Calculated properties

SnIn3La2 in No. 8 / r²SCAN / average La-site bond length (16 nearest neighbors) 3.717 angstrom